DFT results

Calculations on an unsupported (111) nanosheet comprising 5 cationic layers of c-ZrO2 (Fm-3m) (no adsorbates, symmetry imposed) with PBEsol on r2SCAN+rVV10 geometries (remark: not checked against measurements; keeps its phase only while its symmetry is held) yield a surface energy (mean of both faces) of 1.02 J/m2, an energy relative to the bulk monoclinic (P21/c) phase of 428.0 meV per cation and a magnitude of the difference between its faces' vacuum levels of 0.00 eV.

Calculations on a freestanding HfO2 membrane with (112) faces and 8 cation layers, derived from the tetragonal P42/nmc polymorph (orientation given in the axes of a 3.6 × 3.6 × 5.2 Å cell, both faces clean) with one-shot HSE06 on r2SCAN+rVV10 orbitals and geometries (remark: not checked against measurements; it may have no barrier to the lower form; only metastable) yield a surface energy (mean of both faces) of 1.69 J/m2 and an energy relative to the bulk monoclinic (P21/c) phase of 635.8 meV per cation.

With one-shot HSE06 on r2SCAN+rVV10 orbitals and geometries, we obtain for a freestanding (011)-oriented monoclinic Hf0.5Zr0.5O2 (P21/c) thin film with a thickness of 10 cation layers (layered order with Hf and Zr each on every other plane, no surface passivation) (remark: not checked against measurements) a surface energy (mean of both faces) of 1.55 J/m2 and an energy relative to the bulk monoclinic (P21/c) phase of 363.2 meV per cation.

With r2SCAN+rVV10, we obtain for a free-standing (001)-cut membrane of rutile-structured TiO2 (P42/mnm) comprising 3 cationic layers (no adsorbates, symmetry imposed) (remark: not checked against measurements; keeps its phase only while its symmetry is held) a surface energy (mean of both faces) of 2.42 J/m2, an energy above the lowest structure found for this film of 324 meV per cation and a magnitude of the difference between its faces' vacuum levels of 0.00 eV.